Computed values

With PBE, we obtain for Co5Ag6Cu (space group P3m1, no. 156) (ε_biax = -3.6% in the (10-10) plane, all other strains zero) (remark: doubtful) a total energy per atom referenced to zero strain of 37.53 meV atom⁻¹.
Calculations on H2CdTiO4 (space group Pm, no. 6) with PBEsol yield an E_form of -1.88 eV atom⁻¹.
With HSE06, we obtain for BiAlPAs (space group R3m, no. 160) a computed energy gap of 0.00 eV.
Calculations on fcc germanium with RPBE yield a DOS(EF) of 0.474 states/eV per atom and a mean carrier speed at the Fermi energy of 15.47 10⁵ m/s.